Formula & Symmetry & Case & Method & Remark & Result & experiment \\
\hline
La8P3NTe4 & R-3m & neutral P-on-Te antisite (site 2 of 2), 32-atom cell, from the pure elements & HSE06 & doubtful: it includes the strain energy of another functional's geometry & formation energy 0.52 eV & - \\
BeTe & P42/mnm & S substituting for Te, 1 in 16 & DD-RSH-CAM+SOC & - & calculated widest gap near the Fermi level 2.609 eV; calculated gap between filled and empty levels 2.609 eV & undoped BeTe (F-43m): band gap 2.8 eV (indirect) \\